According to PBEsol, ZnLaNi2As2 [P-3m1] has an E_form of -0.7 eV atom⁻¹. At the HSE06 level, LaPtAs [P-6m2] (remark: doubtful: it includes the strain energy of another functional's geometry) shows an E_form of -1.5 eV atom⁻¹. According to LDA, BeCuAgSnTe4 [I-4] (remark: doubtful: it includes the strain energy of another functional's geometry) has an E_form of -0.1 eV atom⁻¹. According to HSE06, MoAl3Cu2 [P4/mmm] has an E_form of -0.1 eV atom⁻¹. According to r2SCAN, MgCuAl [Cmcm] has an E_form of -0.2 eV atom⁻¹. At the r2SCAN level, LiBeAs [P6_3mc] shows an E_form of -0.6 eV atom⁻¹. At the HSE06 level, SrPdZn4 [F-43m] (remark: doubtful: it includes the strain energy of another functional's geometry) shows an E_form of -0.3 eV atom⁻¹. According to r2SCAN, NbAsP [C2/m] has an E_form of -0.7 eV atom⁻¹. At the HSE06+D3(BJ) level, HfPt2S3Se3 [Cm] shows an E_form of -0.8 eV atom⁻¹. At the WC level, InAl5As6 [C222] (remark: doubtful: it includes the strain energy of another functional's geometry) shows an E_form of -0.4 eV atom⁻¹. At the r²SCAN+rVV10 level, Ta2MoVS8 [Pmm2] (remark: doubtful: it includes the strain energy of another functional's geometry) shows an E_form of -1.2 eV atom⁻¹. At the r²SCAN+rVV10 level, SrZn2P [I-4m2] (remark: doubtful: it includes the strain energy of another functional's geometry) shows an E_form of -0.5 eV atom⁻¹.